amorphous InGaZnO4, Ir on In's site, mean over sites, Fermi level at the valence band's top, against fcc Ir and tetragonal In
functional: DFT-r2SCAN
remark: the same calculation in HSE06 failed its lab check; a learned potential made the glass
E_f (q = +2): 1.49 eV
E_f (q = +1): 2.08 eV
E_f (q = 0): 3.48 eV
E_f (q = -1): 5.94 eV
E_f (q = -2): 8.50 eV